formula, case, method, remark, initial-state part of the Si 2p shift (relative to the same atom without the defect) [eV], final-state (screening) part of the Si 2p shift (relative to the same atom without the defect) [eV]
SiO2/Si(001) (model 3), Si atom (bonded to 2 O at 1.64 to 1.65 Å and 2 Si at 2.32 to 2.34 Å; 0.7 Å from the defect's centre; 0.9 Å into the Si from the interface) at a regular Si-Si bond with added H (charge 0; spin moment 1 μB; 0.5 Å into the Si from the interface) in a stack, PBEsol ΔSCF on HSE06 geometries, "atoms' shifts narrowly missed their lab check; one small model of the interface; the passivant doesn't stay bonded at the defect; the named bond stays whole, and another breaks; the frozen core made Si's shifts 12% too large in test molecules", 0.10, -0.03
SiO2 on 4H-SiC(0001) and (000-1), Si atom (bonded to 3 O at 1.62 to 1.64 Å and 1 C at 1.87 Å; 3.2 Å from the defect's centre; 1.2 Å into the amorphous SiO2 from the interface at the C face (000-1) of 4H-SiC) at interstitial H (charge 0; spin moment 1 μB; 0.3 Å into the amorphous SiO2 from the interface at the C face (000-1) of 4H-SiC) in a stack, PBEsol ΔSCF on HSE06 geometries, atoms' shifts narrowly missed their lab check; one small model of the interface; the frozen core made Si's shifts 12% too large in test molecules, 0.05, -0.02